Calculated properties

An O atom (bonded to C and Si of the surface; accepting an H bond from O) of reacted atomic O (turned into CH3O (with CH3 from the slab, on Si)) on α-cristobalite SiO2(101) with 2.4 OSiMe3 and 2.4 OH per nm² (coverage 0.61 per nm²) was studied in r²SCAN ΔSCF on r²SCAN+rVV10 geometries (remark: not checked against measurements; one of several forms of this termination; other products may be lower), where its core-level O 1s binding-energy shift (relative to O bonded to 2 H in gaseous H2O) equals -2.53 eV, its initial-state part of the O 1s shift (relative to O bonded to 2 H in gaseous H2O) equals 0.12 eV and its final-state (screening) part of the O 1s shift (relative to O bonded to 2 H in gaseous H2O) equals -2.65 eV. Within ωB97M-V//ωB97X-D3(BJ), the RhF4⁻ + F dissociation channel of isolated RhF5⁻ (remark: not checked against measurements) is found to have a dissociation energy at 0 K of 2.31 eV. Within r²SCAN+rVV10//rev-vdW-DF2, the elementary step CHCHC(O)CHC* + O* → CCHC(O)CHC* + OH* on Ru(0001) (remark: the same calculation in rev-vdW-DF2 missed its lab check) is found to have an activation barrier from the separately adsorbed reactants of 1.62 eV. Within B3LYP-D4/C-PCM with no outer waters, Cr(C6H5N3)(OH)(H2O)4²⁺ (aq) (octahedral, quartet, ligand bound by 1 ring N, protonated at ring N; ligand, in any protonation state: benzotriazole) is found to have a O-H bond length of the most positive H of 0.972 Å, a zero-point energy of 585.9 kJ/mol and a coordination number of Cr of 6. Within rev-vdW-DF2, HCOOH* dissociation to CHOH* + O* on Cl/Mo(110) with 8.9 Cl atoms/nm² (surface cell area 1.12 nm²) (remark: this method missed its lab check on clean surfaces' barriers; the layer rearranges into a higher form than its reference, and a lower one may exist; any barrier to entering the layer is left out) is found to have an energy of the transition state relative to the gas-phase reactant of 0.25 eV. the elementary step CH3N(CH3)CH2CN(CH3)CH3* + O* → CH3N(CH2)CH2CN(CH3)CH3* + OH* on Ni(111) was studied in harmonic transition-state theory on RPBE//rev-vdW-DF2 (remark: close to its periodic image, so may depend on the cell's size), where its log10 of the forward rate constant in s⁻¹ (200 °C, per site at unit coverages) equals -2.7, its log10 of the forward rate constant in s⁻¹ (300 °C, per site at unit coverages) equals 0.0, its log10 of the forward rate constant in s⁻¹ (400 °C, per site at unit coverages) equals 1.9 and its log10 of the backward rate constant in s⁻¹ (300 °C, per site at unit coverages) equals 1.9. Within r²SCAN, a Si dangling bond (backed by three Si, a model of the Pb1 centre) near the interface of SiO2 on Si(001) under 1.5% biaxial compression (in the silicon, 1.0 Å away from interface 1) (remark: one site in one model; one charge is only metastable; the same calculation in HSE06 failed its lab check) is found to have a transition level above valence band of Si (+1/0) of -0.21 eV and a transition level above valence band of Si (0/-1) of 0.70 eV. Within ωB97M-V/SMD//B3LYP-D4, the aqueous cleavage of the Si-N bond of Si(OH)3-NHSiH3 (a cluster model of silicon nitride) by acid hydrolysis with H3O⁺ (3 further explicit waters, etchant at 1 mol/L, associative path) (remark: this method missed its lab check; the change with temperature is unreliable; ωB97M-V's Si-N barriers are far below those from measured etch rates) is found to have a Gibbs energy barrier at 80 °C (largest rise from the reactants or any minimum reached first) of 54.5 kJ/mol, a log10 of the Eyring rate per bond in s⁻¹ (80 °C, 1 mol/L of etchant) of 4.8, a Gibbs energy barrier at 160 °C (largest rise from the reactants or any minimum reached first) of 71.8 kJ/mol and a log10 of the Eyring rate per bond in s⁻¹ (160 °C, 1 mol/L of etchant) of 4.3.